At the PBEsol+DMFT level, orthorhombic Gd2 Ni1 O5 Pb1 (space group No. 71) shows a largest screened d-shell local moment in the paramagnetic phase of 1.823 μB and a maximum short-time (τ = 0) d-shell moment of 1.880 μB.
According to PBEsol+DMFT, tetragonal Ag7 Co1 (space group No. 139) has a largest screened d-shell local moment in the paramagnetic phase of 1.885 μB and a maximum short-time (τ = 0) d-shell moment of 1.959 μB.
According to PBEsol+DMFT, hexagonal vanadium digermanide (space group No. 180) has a largest screened d-shell local moment in the paramagnetic phase of 0.308 μB, a maximum short-time (τ = 0) d-shell moment of 1.909 μB and a mass enhancement factor of 1.302.
According to PBEsol+DMFT, orthorhombic Pd3 Rh1 (space group No. 65) has a largest screened d-shell local moment in the paramagnetic phase of 0.311 μB, a maximum short-time (τ = 0) d-shell moment of 1.312 μB and a mass enhancement factor of 1.288.
According to PBEsol+DMFT, CsCoS2 (space group Immm) has a largest screened d-shell local moment in the paramagnetic phase of 0.676 μB, a maximum short-time (τ = 0) d-shell moment of 1.664 μB and a mass enhancement factor of 1.648.
According to PBEsol+DMFT, tetragonal Co1 In6 Ni1 (space group No. 123) has a largest screened d-shell local moment in the paramagnetic phase of 0.421 μB, a maximum short-time (τ = 0) d-shell moment of 1.438 μB and a mass enhancement factor of 1.369.
At the PBEsol+DMFT level, CsCrSe2 (space group R-3m) shows a largest screened d-shell local moment in the paramagnetic phase of 3.245 μB and a maximum short-time (τ = 0) d-shell moment of 3.441 μB.
According to PBEsol+DMFT, orthorhombic Ga1 Ni1 Se2 (space group No. 31) has a largest screened d-shell local moment in the paramagnetic phase of 0.569 μB, a maximum short-time (τ = 0) d-shell moment of 1.035 μB and a mass enhancement factor of 3.214.
According to PBEsol+DMFT, Co4Cu3 (space group I4/mmm) has a largest screened d-shell local moment in the paramagnetic phase of 0.834 μB, a maximum short-time (τ = 0) d-shell moment of 1.609 μB and a mass enhancement factor of 2.379.
According to PBEsol+DMFT, cubic ordered Hf0.5Ti0.5Br3 (space group No. 225) (remark: not the ground state) has a largest screened d-shell local moment in the paramagnetic phase of 1.934 μB and a maximum short-time (τ = 0) d-shell moment of 2.099 μB.
According to PBEsol+DMFT, Ni5GeS2 (space group I4/mmm) has a largest screened d-shell local moment in the paramagnetic phase of 0.100 μB, a maximum short-time (τ = 0) d-shell moment of 1.036 μB and a mass enhancement factor of 1.375.
According to PBEsol+DMFT, tetragonal Nb1 Rh2 Zn1 (space group No. 139) (+5.4% shear strain between [001] and [110]) has a largest screened d-shell local moment in the paramagnetic phase of 0.031 μB, a maximum short-time (τ = 0) d-shell moment of 1.702 μB and a mass enhancement factor of 1.109.
According to PBEsol+DMFT, trigonal Cl6 K1 Ni1 Rh1 (space group No. 149) has a largest screened d-shell local moment in the paramagnetic phase of 1.861 μB and a maximum short-time (τ = 0) d-shell moment of 1.900 μB.
At the PBEsol+DMFT level, tetragonal Al4 Ti2 Y1 (space group No. 139) shows a largest screened d-shell local moment in the paramagnetic phase of 0.348 μB, a maximum short-time (τ = 0) d-shell moment of 1.681 μB and a mass enhancement factor of 1.211.
At the PBEsol+DMFT level, HgCr2O4 (space group I41/amd) (-2% biaxial strain in the (100) plane) shows a largest screened d-shell local moment in the paramagnetic phase of 2.932 μB and a maximum short-time (τ = 0) d-shell moment of 3.066 μB.
According to PBEsol+DMFT, Ta4RhFe3 (space group P4/mmm) (+1.5% shear strain between [100] and [001]) has a largest screened d-shell local moment in the paramagnetic phase of 1.038 μB, a maximum short-time (τ = 0) d-shell moment of 1.924 μB and a mass enhancement factor of 2.283.